Q: What does r2SCAN give for Mn4Pd2Cu2N in I4/mmm?
A: The net magnetization is 0.07 Bohr magnetons per atom.